DFT results

compound; symmetry; theory; result
KHgMnCl5; C2/c; r²SCAN+U+rVV10; "3p orbital population per K atom (occupied states) 6.0; occupied K 3p band centre relative to the VBM -11.80 eV; 5d orbital population per Hg atom (occupied states) 10; occupied Hg 5d band centre relative to the VBM -5.47 eV; 3d orbital population per Mn atom (occupied states) 5.2; occupied Mn 3d band centre relative to the VBM -2.42 eV"
Y6RhSe5; C2/m; r2SCAN; "4d orbital population per Y atom (occupied states) 2.1; 4d orbital population per Rh atom (occupied states) 8.3; Rh 4d-band center vs. EF (occupied states) -2.68 eV; 4p orbital population per Se atom (occupied states) 4.7; Se 4p-band center vs. EF (occupied states) -4.71 eV"
Sr3Au4Sn4; Immm; r2SCAN; "5d orbital population per Au atom (occupied states) 9.7; Au 5d-band center vs. EF (occupied states) -4.77 eV; 5s orbital population per Sn atom (occupied states) 1.6; Sn 5s-band center vs. EF (occupied states) -7.26 eV; 5p orbital population per Sn atom (occupied states) 3.2; Sn 5p-band center vs. EF (occupied states) -2.66 eV"
NdCoC2; Cc; r2SCAN; "5d orbital population per Nd atom (occupied states) 2.0; Nd 5d-band center vs. EF (occupied states) -3.62 eV; 3d orbital population per Co atom (occupied states) 7.8; Co 3d-band center vs. EF (occupied states) -1.74 eV; 2p orbital population per C atom (occupied states) 3.2; C 2p-band center vs. EF (occupied states) -5.05 eV"
MgO; P63mc; r2SCAN; "2p orbital population per O atom (occupied states) 5.5; occupied O 2p band centre relative to the VBM -1.11 eV"
Pd8Sb2Te; C2/m; r2SCAN; "5s orbital population per Te atom (occupied states) 1.7; Te 5s-band center vs. EF (occupied states) -12.76 eV; 5p orbital population per Te atom (occupied states) 4.0; Te 5p-band center vs. EF (occupied states) -5.10 eV"
KCrVBr6; P-31c; r²SCAN+U+rVV10; "3p orbital population per K atom (occupied states) 6.0; occupied K 3p band centre relative to the VBM -13.36 eV; 3d orbital population per Cr atom (occupied states) 4.5; occupied Cr 3d band centre relative to the VBM -3.31 eV; 3d orbital population per V atom (occupied states) 3.6; occupied V 3d band centre relative to the VBM -0.81 eV"
LaCo3Si7; R-3c; r2SCAN; "3p orbital population per Si atom (occupied states) 2.7; Si 3p-band center vs. EF (occupied states) -4.90 eV"
Ba4Al3Si; Pmm2; r2SCAN; "5p orbital population per Ba atom (occupied states) 6.0; Ba 5p-band center vs. EF (occupied states) -14.11 eV; 3p orbital population per Al atom (occupied states) 2.8; Al 3p-band center vs. EF (occupied states) -1.52 eV; 3p orbital population per Si atom (occupied states) 3.8; Si 3p-band center vs. EF (occupied states) -1.64 eV"
Ag2CoF6; P42/mnm; r²SCAN+U; "4d orbital population per Ag atom (occupied states) 9.6; Ag 4d-band center vs. EF (occupied states) -1.88 eV; 3d orbital population per Co atom (occupied states) 6.6; Co 3d-band center vs. EF (occupied states) -5.78 eV; 2p orbital population per F atom (occupied states) 5.7; F 2p-band center vs. EF (occupied states) -4.09 eV"
Mg13Al16; I-43m; r2SCAN; "3p orbital population per Al atom (occupied states) 2.6; Al 3p-band center vs. EF (occupied states) -3.54 eV"
Sc2Rh5SnGe2; P4/mbm; r2SCAN; "5p orbital population per Sn atom (occupied states) 2.7; Sn 5p-band center vs. EF (occupied states) -3.88 eV; 4s orbital population per Ge atom (occupied states) 1.3; Ge 4s-band center vs. EF (occupied states) -10.26 eV; 4p orbital population per Ge atom (occupied states) 2.8; Ge 4p-band center vs. EF (occupied states) -4.69 eV"
double perovskite Ba2ZnReO6; -; r2SCAN; "2p orbital population per O atom (occupied states) 5.0; occupied O 2p band centre relative to the VBM -4.38 eV"
CaAg5F8; I-4; r2SCAN; "4d orbital population per Ag atom (occupied states) 9.8; occupied Ag 4d band centre relative to the VBM -1.30 eV; 2p orbital population per F atom (occupied states) 5.7; occupied F 2p band centre relative to the VBM -3.46 eV"
CaGa2Bi; P4/mmm; r2SCAN; "6p orbital population per Bi atom (occupied states) 3.5; Bi 6p-band center vs. EF (occupied states) -2.78 eV"
LaZn2Ga2; I4/mmm; r2SCAN; "4s orbital population per Ga atom (occupied states) 1.3; Ga 4s-band center vs. EF (occupied states) -6.69 eV; 4p orbital population per Ga atom (occupied states) 2.8; Ga 4p-band center vs. EF (occupied states) -2.65 eV"
C4H13N3NiO6V2; P-1; r²SCAN+rVV10; "3d orbital population per V atom (occupied states) 3.0; occupied V 3d band centre relative to the VBM -4.71 eV; 2p orbital population per C atom (occupied states) 2.9; occupied C 2p band centre relative to the VBM -5.93 eV; 2p orbital population per O atom (occupied states) 4.8; occupied O 2p band centre relative to the VBM -3.84 eV"
Li2Al(CO3)(PO4); P21/m; r2SCAN; "3p orbital population per Al atom (occupied states) 0.7; occupied Al 3p band centre relative to the VBM -5.39 eV; 2p orbital population per C atom (occupied states) 1.4; occupied C 2p band centre relative to the VBM -5.74 eV; 3p orbital population per P atom (occupied states) 1.1; occupied P 3p band centre relative to the VBM -5.42 eV"
Ti4Ni3Rh; R-3m; r2SCAN; "3d orbital population per Ti atom (occupied states) 2.9; Ti 3d-band center vs. EF (occupied states) -2.32 eV; 3d orbital population per Ni atom (occupied states) 8.8; Ni 3d-band center vs. EF (occupied states) -2.46 eV; 4d orbital population per Rh atom (occupied states) 8.3; Rh 4d-band center vs. EF (occupied states) -3.60 eV"
NiPdGe2; Pmn21; r2SCAN; "3d orbital population per Ni atom (occupied states) 8.9; Ni 3d-band center vs. EF (occupied states) -2.28 eV; 4d orbital population per Pd atom (occupied states) 9.2; Pd 4d-band center vs. EF (occupied states) -4.37 eV; 4s orbital population per Ge atom (occupied states) 1.5; Ge 4s-band center vs. EF (occupied states) -9.05 eV"
SrCaAgSb; F-43m; r²SCAN+rVV10; "4d orbital population per Ag atom (occupied states) 9.9; occupied Ag 4d band centre relative to the VBM -5.17 eV; 5s orbital population per Sb atom (occupied states) 1.8; occupied Sb 5s band centre relative to the VBM -9.65 eV; 5p orbital population per Sb atom (occupied states) 4.7; occupied Sb 5p band centre relative to the VBM -2.76 eV"
Pd2ZnAl2; P4/mbm; r2SCAN; "4d orbital population per Pd atom (occupied states) 9.4; Pd 4d-band center vs. EF (occupied states) -4.29 eV; 3d orbital population per Zn atom (occupied states) 10; Zn 3d-band center vs. EF (occupied states) -7.80 eV; 3p orbital population per Al atom (occupied states) 2.4; Al 3p-band center vs. EF (occupied states) -4.05 eV"
Au14ZnGa; Cmmm; r2SCAN; "4p orbital population per Ga atom (occupied states) 2.5; Ga 4p-band center vs. EF (occupied states) -4.44 eV"
BaAg2Te2; P-3m1; r²SCAN+rVV10; "4d orbital population per Ag atom (occupied states) 9.9; occupied Ag 4d band centre relative to the VBM -3.99 eV; 5p orbital population per Ba atom (occupied states) 6.0; occupied Ba 5p band centre relative to the VBM -13.45 eV; 5s orbital population per Te atom (occupied states) 1.8; occupied Te 5s band centre relative to the VBM -10.95 eV"
SrAgGa; Pnma; r2SCAN; "4d orbital population per Ag atom (occupied states) 9.8; Ag 4d-band center vs. EF (occupied states) -5.02 eV; 4s orbital population per Ga atom (occupied states) 1.6; Ga 4s-band center vs. EF (occupied states) -6.01 eV; 4p orbital population per Ga atom (occupied states) 2.8; Ga 4p-band center vs. EF (occupied states) -1.69 eV"
K3Mn2I2Cl5; I4/mmm; r²SCAN+U+rVV10; "3p orbital population per Cl atom (occupied states) 5.7; occupied Cl 3p band centre relative to the VBM -2.50 eV"
Zn4MnSe4S; Imm2; r2SCAN; "3p orbital population per S atom (occupied states) 5.2; occupied S 3p band centre relative to the VBM -2.99 eV"
Rh3Bi2Te2; P21/c; r2SCAN; "5s orbital population per Te atom (occupied states) 1.8; Te 5s-band center vs. EF (occupied states) -12.16 eV; 5p orbital population per Te atom (occupied states) 4.0; Te 5p-band center vs. EF (occupied states) -4.04 eV"
SrCuIn; C2/m; r2SCAN; "3d orbital population per Cu atom (occupied states) 9.8; Cu 3d-band center vs. EF (occupied states) -3.13 eV; 5s orbital population per In atom (occupied states) 1.5; In 5s-band center vs. EF (occupied states) -5.44 eV; 5p orbital population per In atom (occupied states) 2.8; In 5p-band center vs. EF (occupied states) -1.89 eV"
Mn2VSe6; C2/m; r²SCAN+rVV10; "3d orbital population per Mn atom (occupied states) 5.3; Mn 3d-band center vs. EF (occupied states) -3.47 eV; 3d orbital population per V atom (occupied states) 3.7; V 3d-band center vs. EF (occupied states) -1.98 eV; 4p orbital population per Se atom (occupied states) 4.5; Se 4p-band center vs. EF (occupied states) -3.01 eV"
CaMg5Rh2; Immm; r2SCAN; "4d orbital population per Rh atom (occupied states) 9.1; Rh 4d-band center vs. EF (occupied states) -2.04 eV"
Sc3AgO; Cmcm; r2SCAN; "3d orbital population per Sc atom (occupied states) 1.8; Sc 3d-band center vs. EF (occupied states) -1.65 eV; 4d orbital population per Ag atom (occupied states) 9.7; Ag 4d-band center vs. EF (occupied states) -5.36 eV; 2p orbital population per O atom (occupied states) 5.0; O 2p-band center vs. EF (occupied states) -6.40 eV"